Simulation summary

Mg2TiNi2 (I4mm) by PBEsol => net moment 0.0 μB/atom
H in Mo (c_Ti = 10 ppm, T = 50 °C) by our DFT code (LDA) => trap's binding energy 0.215 eV, log10 of the permeability in mol/(m s Pa^½) -15.12
hardystonite (Ca2ZnSi2O7), (111) face by r2SCAN => surface energy 1.1 J/m2
gallium-doped GeO2 with a dopant concentration of 10^15.1 cm⁻³, grown at 700 °C with anion share 0.9 and a hydrogen partial pressure of 10^0 bar by our DFT code (r2SCAN) (remark: hydrogen from H2 or its compound with the anion, whichever gives it the lower chemical potential) => Fermi level at 300 K 0.269 eV, acceptor level 0.112 eV, log10 of the compensating charge per cm³ 12.7, supersaturation -1.60 eV
CsLa2H2S2 (R-3m), compare: mixture by BEEF-vdW against the same mixture => energy in BEEF-vdW above the mixture of its competing phases 48 meV per atom
Sb impurity in Cu at 250 °C and −1.5 GPa by VASP (PBE) (remark: positive pressure is hydrostatic tension) => solute-vacancy binding energy 0.531 eV, attempt frequency 3.14 THz, activation energy of the solute's diffusion 1.48 eV, log10 of the solute's D in cm²/s -16.31
LaOSe (Cmce) by r2SCAN, with faces that PET-OMat relaxed and DFT didn't => formation energy of a 5 nm particle, from slabs that a learned potential alone relaxed -2.755 eV per atom
Sr2NiMnO6 (Fm-3m) by r2SCAN+U => largest atomic moment 2.83 μB, magnetisation 0.31 T, size of the spin polarisation at Fermi level 99 %, lead of parallel spins over the best other order 70 meV per magnetic atom